Ni2Al2Se5 (P-3m1) was studied in rVV10 (remark: not the ground state; doubtful; without LO-TO splitting), where its ω_max(Γ) equals 428 cm⁻¹.